AuIn$_{2}$(100) surface (space group P4/nmm, No. 129), 8.9 Å thick film
functional: PBE
mean distance to the nearest neighbour: 2.934 Å
distance between the film's outermost nuclei: 8.010 Å
shortest distance between two atoms: 2.812 Å

CdI2-type VTe$_{2}$, 2D sheet, N = 2 layers
functional: r2SCAN+D3(BJ)
mean distance to the nearest neighbour: 2.713 Å
height between the outermost atoms: 10.20 Å
mean spacing of the layers: 6.772 Å